DFT results

Calculations on ZrFeNi6 [P4/mmm, tetragonal] with r²SCAN yield an elastic constant C13 of 156.6 GPa, an elastic constant C33 of 277.3 GPa, an elastic constant C44 of 119.5 GPa, a largest spin moment on one atom of 3.358 μB, a Poisson's ratio (Hill average) of 0.304 and a longitudinal speed of sound in a polycrystal of 5.980 km/s.
Calculations on Ni2CuSn [P4/mmm, tetragonal] with HSE yield an elastic constant C13 of 136.4 GPa, an elastic constant C33 of 213.2 GPa, an elastic constant C44 of 83.27 GPa, a Poisson's ratio (Hill average) of 0.325, a longitudinal speed of sound in a polycrystal of 5.034 km/s and a transverse speed of sound in a polycrystal of 2.565 km/s.
Calculations on Na5CuO2Te [P4/mmm, tetragonal] with GGA-PBEsol yield an elastic constant C13 of 23.80 GPa, an elastic constant C33 of 68.39 GPa, an elastic constant C44 of 10.69 GPa, a Poisson's ratio (Hill average) of 0.302, a longitudinal speed of sound in a polycrystal of 4.290 km/s and a transverse speed of sound in a polycrystal of 2.285 km/s.
With r²SCAN, we obtain for Sc2SbS [R-3m, rhombohedral] (same cell size and shape as Sc2BiS) an elastic constant C13 of 50.21 GPa, an elastic constant C33 of 134.3 GPa, an elastic constant C44 of 61.37 GPa, a Poisson's ratio (Hill average) of 0.225, a longitudinal speed of sound in a polycrystal of 5.490 km/s and a transverse speed of sound in a polycrystal of 3.270 km/s.
With GGA-PBEsol, we obtain for Sr2AsI [R-3m] an elastic constant C13 of 17.95 GPa, an elastic constant C33 of 42.94 GPa, an elastic constant C44 of 18.17 GPa, a Poisson's ratio (Hill average) of 0.245, a longitudinal speed of sound in a polycrystal of 3.440 km/s and a transverse speed of sound in a polycrystal of 2.000 km/s.
Calculations on Pb2ZrO2Se2 [I4/mmm, tetragonal] with GGA-PBEsol yield an elastic constant C13 of 35.80 GPa, an elastic constant C33 of 117.7 GPa, an elastic constant C44 of 27.28 GPa, a Poisson's ratio (Hill average) of 0.275, a longitudinal speed of sound in a polycrystal of 4.303 km/s and a transverse speed of sound in a polycrystal of 2.396 km/s.
With GGA-PBEsol, we obtain for Ru2CoPt4Ag [P4/mmm] an elastic constant C13 of 197.4 GPa, an elastic constant C33 of 363.9 GPa, an elastic constant C44 of 124.4 GPa, a largest spin moment on one atom of 1.910 μB, a Poisson's ratio (Hill average) of 0.315 and a longitudinal speed of sound in a polycrystal of 4.893 km/s.
With r2SCAN+rVV10, we obtain for Ca2CdZnO2S2 [P3m1, trigonal] an elastic constant C13 of 53.77 GPa, an elastic constant C33 of 115.3 GPa, an elastic constant C44 of 32.70 GPa, a Poisson's ratio (Hill average) of 0.308, a longitudinal speed of sound in a polycrystal of 5.525 km/s and a transverse speed of sound in a polycrystal of 2.911 km/s.
With r²SCAN, we obtain for CsRbBr2F4 [R-3m, rhombohedral] an elastic constant C13 of 16.63 GPa, an elastic constant C33 of 47.65 GPa, an elastic constant C44 of 11.90 GPa, a Poisson's ratio (Hill average) of 0.320, a longitudinal speed of sound in a polycrystal of 2.754 km/s and a transverse speed of sound in a polycrystal of 1.417 km/s.
With GGA-PBEsol, we obtain for TiRh [P4/mmm, tetragonal] an elastic constant C13 of 178.6 GPa, an elastic constant C33 of 281.8 GPa, an elastic constant C44 of 54.12 GPa, a Poisson's ratio (Hill average) of 0.378, a longitudinal speed of sound in a polycrystal of 5.726 km/s and a transverse speed of sound in a polycrystal of 2.537 km/s.
With r²SCAN, we obtain for Cu3VS3Te [R3m, rhombohedral] an elastic constant C13 of 30.79 GPa, an elastic constant C33 of 73.85 GPa, an elastic constant C44 of 31.50 GPa, a Poisson's ratio (Hill average) of 0.248, a longitudinal speed of sound in a polycrystal of 4.142 km/s and a transverse speed of sound in a polycrystal of 2.397 km/s.
With r²SCAN, we obtain for ScNiO3 [R3c, rhombohedral] an elastic constant C13 of 130.6 GPa, an elastic constant C33 of 209.4 GPa, an elastic constant C44 of 81.71 GPa, a largest spin moment on one atom of 0.950 μB, a Poisson's ratio (Hill average) of 0.329 and a longitudinal speed of sound in a polycrystal of 7.505 km/s.
Calculations on BaSrSTe [R3m, rhombohedral] with DFT-LDA yield an elastic constant C13 of 33.56 GPa, an elastic constant C33 of 69.21 GPa, an elastic constant C44 of 37.22 GPa, a Poisson's ratio (Hill average) of 0.259, a longitudinal speed of sound in a polycrystal of 4.050 km/s and a transverse speed of sound in a polycrystal of 2.309 km/s.
Calculations on InAlB2N4 [P3m1, trigonal] with DFT-LDA yield an elastic constant C13 of 118.0 GPa, an elastic constant C33 of 662.5 GPa, an elastic constant C44 of 75.93 GPa, a Poisson's ratio (Hill average) of 0.325, a Vickers hardness (empirical estimate) of 13.89 GPa and a longitudinal speed of sound in a polycrystal of 8.357 km/s.
With HSE, we obtain for GdSc2ZnN [P4/mmm, tetragonal] an elastic constant C13 of 38.25 GPa, an elastic constant C33 of 213.3 GPa, an elastic constant C44 of 69.94 GPa, a largest spin moment on one atom of 7.033 μB, a Poisson's ratio (Hill average) of 0.227 and a longitudinal speed of sound in a polycrystal of 5.684 km/s.
Calculations on Ni3Ga [I4/mmm, tetragonal] with r²SCAN yield an elastic constant C13 of 192.5 GPa, an elastic constant C33 of 230.6 GPa, an elastic constant C44 of 129.2 GPa, a Poisson's ratio (Hill average) of 0.346, a longitudinal speed of sound in a polycrystal of 5.683 km/s and a transverse speed of sound in a polycrystal of 2.758 km/s.
Calculations on PbAgTeF [P4/nmm, tetragonal] with SOGGA yield an elastic constant C13 of 51.69 GPa, an elastic constant C33 of 65.04 GPa, an elastic constant C44 of 29.09 GPa, a Poisson's ratio (Hill average) of 0.336, a longitudinal speed of sound in a polycrystal of 3.205 km/s and a transverse speed of sound in a polycrystal of 1.594 km/s.
With HSE, we obtain for Cu2Al [I4/mmm, tetragonal] an elastic constant C13 of 97.35 GPa, an elastic constant C33 of 195.6 GPa, an elastic constant C44 of 97.51 GPa and a Poisson's ratio (Hill average) of 0.343.
Calculations on Lu2CN2O2 [P63/mmc, hexagonal] (same cell size and shape as In2CN2O2) with r²SCAN yield an elastic constant C13 of 120.3 GPa, an elastic constant C33 of 297.0 GPa, an elastic constant C44 of 9.10 GPa and a Poisson's ratio (Hill average) of 0.415.
Calculations on InAl4P2As3 [I-4m2, tetragonal] with GGA-PBEsol yield an elastic constant C13 of 56.92 GPa, an elastic constant C33 of 106.6 GPa, an elastic constant C44 of 49.09 GPa, a Poisson's ratio (Hill average) of 0.280, a Vickers hardness (empirical estimate) of 5.769 GPa and a longitudinal speed of sound in a polycrystal of 5.805 km/s.
With r²SCAN, we obtain for K2Pd [P6/mmm] an elastic constant C13 of 9.11 GPa, an elastic constant C33 of 22.60 GPa, an elastic constant C44 of 3.20 GPa and a Poisson's ratio (Hill average) of 0.425.
With GGA-PBEsol, we obtain for CuZrN2 [P3m1, trigonal] an elastic constant C13 of 115.3 GPa, an elastic constant C33 of 343.2 GPa, an elastic constant C44 of 45.28 GPa, a Poisson's ratio (Hill average) of 0.341, a longitudinal speed of sound in a polycrystal of 6.723 km/s and a transverse speed of sound in a polycrystal of 3.301 km/s.
With r2SCAN+D3(BJ), we obtain for Ag2TeI6 [R-3, rhombohedral] an elastic constant C13 of 9.44 GPa, an elastic constant C33 of 21.01 GPa, an elastic constant C44 of 5.99 GPa and a Poisson's ratio (Hill average) of 0.299.
With GGA-PBEsol, we obtain for TlZnSbBr6 [P312, trigonal] an elastic constant C13 of 13.73 GPa, an elastic constant C33 of 16.05 GPa, an elastic constant C44 of 7.71 GPa, a Poisson's ratio (Hill average) of 0.345, a longitudinal speed of sound in a polycrystal of 2.322 km/s and a transverse speed of sound in a polycrystal of 1.131 km/s.